BaAgP in P63/mmc, (10-11) surface
functional: DFT (r2SCAN)
surface energy γ: 0.71 J m⁻²

Ba2OTe(112) in No. 129
functional: DFT (r2SCAN)
remark: perhaps lowered by a distortion
surface energy γ: 0.28 J m⁻²

ScNi4Au(331) in No. 216
functional: DFT (r2SCAN)
surface energy γ: 2.14 J m⁻²

In5SnSb3Te(203) in No. 1
functional: r2SCAN+rVV10
surface energy γ: 0.53 J m⁻²

ZrTa3C4 in I4/mmm, (100) surface
functional: DFT (r2SCAN)
surface energy γ: 1.70 J m⁻²

HfTi2C(150) in No. 65
functional: DFT (r2SCAN)
surface energy γ: 2.11 J m⁻²

orthorhombic SiS2 in Ibam, (010) surface
functional: r2SCAN+rVV10
surface energy γ: 0.11 J m⁻²

CdGaSbS(11-20) in No. 160
functional: r2SCAN+rVV10
surface energy γ: 0.56 J m⁻²

CoTa3S6(0001) in No. 182
functional: DFT (r2SCAN)
surface energy γ: 0.55 J m⁻²

TiGa6 in I4/mmm, (001) surface
functional: DFT (r2SCAN)
surface energy γ: 0.31 J m⁻²

Na3PdIn3O8 in R-3m, (01-15) surface
functional: DFT (r2SCAN)
remark: may be polar
surface energy γ: 1.04 J m⁻²

FeSiB(151) in No. 63
functional: DFT (r2SCAN)
surface energy γ: 0.97 J m⁻²